Computed values

We ran r2SCAN+SOC on In substituting for Ta (7-fold site) in B$_{4}$Ta$_{3}$ (Immm) (1/15 substitution) and found that its density of electronic states g(E) within roughly 0.4 eV on either side of the Fermi level is 0.238 states/eV per atom.
When InMgRh$_{2}$ (P4/mmm) is calculated with r2SCAN+D3(BJ)-ATM, the density of electronic states g(E) within roughly 0.4 eV on either side of the Fermi level is 0.329 states/eV per atom.
When YbRhIn5 (P4/mmm) is calculated with r²SCAN (remark: doubtful), the density of electronic states g(E) within roughly 0.4 eV on either side of the Fermi level is 1.320 states/eV per atom.
When a neutral Ga-site vacancy (site 2 of 2) in AuGa$_{3}$V$_{12}$ (Pmmm) (supercell size: 32 atoms) is calculated with HSE06, the density of electronic states g(E) within roughly 0.4 eV on either side of the Fermi level is 0.820 states/eV per atom.
When VPd3 (Pm-3m) is calculated with r²SCAN, the density of electronic states g(E) within roughly 0.4 eV on either side of the Fermi level is 0.937 states/eV per atom, the spin polarization near the Fermi level is 52.95 % and the maximum site-projected spin moment is 1.786 μB.
When Pb substituting for Ti (10-fold site) in Cu$_{4}$Ti$_{3}$ (I4/mmm) (1/15 substitution) is calculated with r²SCAN, the density of electronic states g(E) within roughly 0.4 eV on either side of the Fermi level is 0.446 states/eV per atom, the net spin magnetic moment per cell is 0.000 μB and the maximum site-projected spin moment is 0.000 μB.
When Co substituting for Mn in AuLa$_{2}$MnN (P4/mmm) (with 25% cobalt) is calculated with r2SCAN+rVV10, the density of electronic states g(E) within roughly 0.4 eV on either side of the Fermi level is 0.626 states/eV per atom, the spin polarization near the Fermi level is -2.25 %, the net spin magnetic moment per cell is 11.43 μB and the maximum site-projected spin moment is 3.342 μB.
When a neutral Pt-on-Al antisite defect (site 2 of 2) in Al$_{3}$NbPt$_{12}$ (P4/mmm) (supercell size: 32 atoms) is calculated with r²SCAN, the density of electronic states g(E) within roughly 0.4 eV on either side of the Fermi level is 0.579 states/eV per atom.